Computed values

[r²SCAN] Bi₂AsS (R-3m): unit cell dimension a = 4.047 Å, cell length c = 22.18 Å, volumetric mass density = 8.314 g/cc, average nearest-neighbour interatomic distance = 2.971 Å, minimum interatomic distance = 2.963 Å
[GGA-PBEsol] CaCu₄In₈ (C2/m), neutral Va_In center (site 4 of 4), relative to the pure elements, supercell of 26 atoms: formation enthalpy = -0.07 eV
[HSE06] Ca4IrO6 (R-3c), Mo substituting for Ir, 1 in 4: computed widest gap in the density of states around EF = 2.144 eV, computed highest occupied to lowest unoccupied eigenvalue gap = 0.734 eV, net spin magnetization integrated over the cell = 1 μB, largest atomic spin magnetic moment = 0.665 μB
[HSE06] Mg₄Pt₃ (0001) (R-3m), 14.1 Å thick layer (remark: doubtful): average DOS within approximately ±0.2 eV of the Fermi level = 0.307 states/eV per atom
[HSEsol] Y3Se2 (R-3c), (11-20) surface, 13.7 Å film: average DOS within approximately ±0.2 eV of the Fermi level = 0.573 states/eV per atom
[HSE06] MgW₄Ir₅ (110) (P4/mmm), 7.9 Å thick layer: work function φ = 4.88 eV
[WC] beta-W-type Nb₃In: average DOS within approximately ±0.4 eV of the Fermi level = 1.332 states/eV per atom
[r²SCAN] Cs₂LiCrI₆ (P-3m1), Se_I center, 1 out of 18 (remark: doubtful): unit cell dimension a = 8.168 Å, cell length c = 6.958 Å, average bond length at the dopant site (2 nearest neighbors) = 2.525 Å, relative change in mean atomic volume = -0.768 %